When magnesium- and germanium-codoped wurtzite GaN, with 25% and 25% of cation sites occupied, respectively (zero external stress, random alloy modelled by one Ga24Mg12Ge12N48 SQS, no domain walls) is calculated with r2SCAN (remark: not checked against measurements), the C11 is 311 GPa, the C12 is 117 GPa, the C13 is 90 GPa, the C33 is 328 GPa and the C44 is 88 GPa. When Y- and Nb-codoped o-ZrO2 (Pca2₁), Y at 6.25% and Nb at 6.25% of the cation sublattice (coherently strained (001) film, -2% biaxial, disorder represented by one Zr28Y2Nb2O64 quasirandom cell, single ferroelectric domain, 1-axis long, 3-axis parallel to the fluorite-referenced polarization) is calculated with PBEsol (remark: not checked against measurements), the C11 is 420 GPa, the C22 is 376 GPa, the C33 is 385 GPa, the C23 is 144 GPa, the C13 is 137 GPa and the C12 is 190 GPa. When w-GaN:Sb with Sb at 16.7% of cation sites (zero external stress, random alloy modelled by one Ga40Sb8N48 SQS, no domain walls) is calculated with r²SCAN+rVV10 (remark: not checked against measurements; the gap is narrow, which makes responses unsure), the C11 is 292 GPa, the C12 is 108 GPa, the C13 is 95 GPa, the C33 is 311 GPa and the C44 is 78 GPa. When Hf0.5Zr0.5O2 (polar orthorhombic Pca2₁) doped with Sc on 6.25% of the cation sublattice and charge-balanced by vacancies on 1.56% of O sites (coherently strained (111) film, +3% biaxial, disorder represented by one Hf15Zr15Sc2O63 quasirandom cell, single ferroelectric domain, 1-axis long, 3-axis parallel to the fluorite-referenced polarization) is calculated with r2SCAN (remark: not checked against measurements), the C11 is 176 GPa, the C22 is 342 GPa, the C33 is 354 GPa, the C23 is 89 GPa, the C13 is 25 GPa and the C12 is 43 GPa. We ran r²SCAN+rVV10 on polar orthorhombic (Pca21) Hf0.5Zr0.5O2 with Ce on 6.25% of the cation sites ((111) film at -2% biaxial strain, one quasi-random Hf15Zr15Ce2O64 cell, single domain, axis 1 the long one and 3 along the polarization as counted from fluorite) (remark: not checked against measurements) and found that its C11 is 423 GPa, its C22 is 410 GPa, its C33 is 389 GPa, its C23 is 143 GPa, its C13 is 139 GPa and its C12 is 179 GPa. When wurtzite AlN with Sc on 41.7% of the cation sites ((0001) film at +2% biaxial strain, one quasi-random Al28Sc20N48 cell, single domain) is calculated with LDA (remark: not checked against measurements), the C11 is 295 GPa, the C12 is 174 GPa, the C13 is 151 GPa, the C33 is 89 GPa and the C44 is 132 GPa. When w-AlN with mutually compensating cation and nitrogen vacancies (4.17% and 4.17% of the respective sublattices) (Al46N46 periodic cell, no epitaxial constraint, relaxed lattice, free of domain walls) is calculated with PBEsol, the C11 is 323 GPa, the C12 is 126 GPa, the C13 is 95 GPa, the C33 is 279 GPa and the C44 is 95 GPa. We ran r²SCAN+rVV10 on lithium- and niobium-codoped wurtzite GaN, with 12.5% and 12.5% of cation sites occupied, respectively (zero external stress, random alloy modelled by one Ga36Li6Nb6N48 SQS, no domain walls) (remark: not checked against measurements; the gap is narrow, which makes responses unsure) and found that its C11 is 278 GPa, its C12 is 127 GPa, its C13 is 89 GPa, its C33 is 235 GPa and its C44 is 79 GPa. When w-GaN:Sc with Sc at 16.7% of cation sites ((0001) film, ε_xx = ε_yy = -1%, single SQS cell (Ga40Sc8N48), single ferroelectric domain) is calculated with LDA (remark: not checked against measurements), the C11 is 331 GPa, the C12 is 155 GPa, the C13 is 125 GPa, the C33 is 336 GPa and the C44 is 79 GPa. When Pca2_1 ZrO2:Al with 6.25% Al on the cation sublattice and 1.56% compensating plus 3.12% uncompensated V_O on the O sublattice (stress-free, one Zr30Al2O61 SQS, monodomain, 1 = long axis, 3 = polarization direction with fluorite as the nonpolar reference) is calculated with r2SCAN (remark: not checked against measurements), the C11 is 327 GPa, the C22 is 368 GPa, the C33 is 366 GPa, the C23 is 128 GPa, the C13 is 105 GPa and the C12 is 132 GPa. When w-Ga0.75Sc0.25N:B with B at 2.08% of cation sites (zero external stress, random alloy modelled by one Ga35Sc12BN48 SQS, no domain walls) is calculated with r2SCAN (remark: not checked against measurements), the C11 is 302 GPa, the C12 is 140 GPa, the C13 is 119 GPa, the C33 is 268 GPa and the C44 is 83 GPa. We ran r²SCAN+rVV10 on wurtzite ZnO with Hf on 2.08% of the cation sites and compensating vacancies on 2.08% of the cation sites (stress-free, one quasi-random Zn46HfO48 cell, single domain) (remark: not checked against measurements) and found that its C11 is 199 GPa, its C12 is 127 GPa, its C13 is 107 GPa, its C33 is 186 GPa and its C44 is 36 GPa. When lithium- and silicon-codoped wurtzite AlN, with 4.17% and 8.33% of cation sites occupied, respectively (zero external stress, random alloy modelled by one Al42Si4Li2N48 SQS, no domain walls) is calculated with PBEsol (remark: not checked against measurements), the C11 is 364 GPa, the C12 is 129 GPa, the C13 is 103 GPa, the C33 is 345 GPa and the C44 is 109 GPa. We ran PBEsol on polar orthorhombic Hf0.5Zr0.5O2 whose cation sites are 3.12% Gd and 3.12% Ga, with 1.56% of the O sites vacant to compensate (stress-free, one Hf15Zr15GdGaO63 SQS, monodomain, 1 = long axis, 3 = polarization direction with fluorite as the nonpolar reference) (remark: not checked against measurements) and found that its C11 is 345 GPa, its C22 is 380 GPa, its C33 is 375 GPa, its C23 is 130 GPa, its C13 is 112 GPa and its C12 is 145 GPa. When Sc,F-codoped polar orthorhombic HfO2 (Pca2₁) with Sc on 6.25% of cation sites and F on 3.12% of anion sites (stress-free, one Hf30Sc2O62F2 SQS, monodomain, 1 = long axis, 3 = polarization direction with fluorite as the nonpolar reference) is calculated with r2SCAN (remark: not checked against measurements), the C11 is 380 GPa, the C22 is 406 GPa, the C33 is 404 GPa, the C23 is 131 GPa, the C13 is 107 GPa and the C12 is 143 GPa. When w-Zn0.67Mg0.33O:Ca with Ca at 8.33% of cation sites (zero external stress, random alloy modelled by one Zn28Mg16Ca4O48 SQS, no domain walls) is calculated with LDA (remark: not checked against measurements), the C11 is 200 GPa, the C12 is 123 GPa, the C13 is 111 GPa, the C33 is 170 GPa and the C44 is 41 GPa. We ran LDA on w-AlN:B with B at 16.7% of cation sites ((0001) film, ε_xx = ε_yy = 0%, single SQS cell (Al40B8N48), single ferroelectric domain) (remark: not checked against measurements) and found that its C11 is 431 GPa, its C12 is 152 GPa, its C13 is 124 GPa, its C33 is 399 GPa and its C44 is 128 GPa. We ran r2SCAN on HfO2 (polar orthorhombic Pca2₁) doped with Ba on 6.25% of the cation sublattice and charge-balanced by vacancies on 3.12% of O sites (coherently strained (001) film, 0% biaxial, disorder represented by one Hf30Ba2O62 quasirandom cell, single ferroelectric domain, 1-axis long, 3-axis parallel to the fluorite-referenced polarization) (remark: not checked against measurements) and found that its C11 is 338 GPa, its C22 is 337 GPa, its C33 is 352 GPa, its C23 is 110 GPa, its C13 is 96 GPa and its C12 is 119 GPa. We ran r2SCAN on wurtzite AlN with O on 6.25% of the anion sites and compensating vacancies on 2.08% of the cation sites ((0001) film at -1% biaxial strain, Al47N45O3 cell, single domain) (remark: not checked against measurements) and found that its C11 is 408 GPa, its C12 is 147 GPa, its C13 is 104 GPa, its C33 is 393 GPa and its C44 is 114 GPa. When Hf0.25Zr0.75O2 (polar orthorhombic Pca2₁) doped with Y on 12.5% of the cation sublattice and charge-balanced by vacancies on 3.12% of O sites (stress-free, one Zr21Hf7Y4O62 SQS, monodomain, 1 = long axis, 3 = polarization direction with fluorite as the nonpolar reference) is calculated with LDA (remark: not checked against measurements; a more distorted form of the stress-free polar phase is lower), the C11 is 349 GPa, the C22 is 392 GPa, the C33 is 372 GPa, the C23 is 142 GPa, the C13 is 124 GPa and the C12 is 158 GPa. When polar orthorhombic ZrO2 whose cation sites are 12.5% Gd and 6.25% Si, with 3.12% of the O sites vacant to compensate (stress-free, one Zr26Gd4Si2O62 SQS, monodomain, 1 = long axis, 3 = polarization direction with fluorite as the nonpolar reference) is calculated with r2SCAN (remark: not checked against measurements; the polar phase is strongly distorted), the C11 is 291 GPa, the C22 is 348 GPa, the C33 is 337 GPa, the C23 is 115 GPa, the C13 is 98 GPa and the C12 is 115 GPa. We ran PBEsol on w-AlN:Sc with Sc at 25% of cation sites ((0001) film, ε_xx = ε_yy = -1%, single SQS cell (Al36Sc12N48), single ferroelectric domain) (remark: not checked against measurements) and found that its C11 is 323 GPa, its C12 is 154 GPa, its C13 is 130 GPa, its C33 is 251 GPa and its C44 is 92 GPa. We ran r²SCAN+rVV10 on polar orthorhombic (Pca21) ZrO2 with Gd on 6.25% of the cation sites and compensating vacancies on 1.56% of the O sites ((111) film at +2% biaxial strain, one quasi-random Zr30Gd2O63 cell, single domain, axis 1 the long one and 3 along the polarization as counted from fluorite) (remark: not checked against measurements) and found that its C11 is 289 GPa, its C22 is 364 GPa, its C33 is 368 GPa, its C23 is 118 GPa, its C13 is 84 GPa and its C12 is 110 GPa. When HfO2 (polar orthorhombic Pca2₁) doped with Y on 6.25% of the cation sublattice and charge-balanced by vacancies on 1.56% of O sites (coherently strained (111) film, -1% biaxial, disorder represented by one Hf30Y2O63 quasirandom cell, single ferroelectric domain, 1-axis long, 3-axis parallel to the fluorite-referenced polarization) is calculated with r²SCAN+rVV10 (remark: not checked against measurements), the C11 is 412 GPa, the C22 is 406 GPa, the C33 is 400 GPa, the C23 is 137 GPa, the C13 is 132 GPa and the C12 is 168 GPa.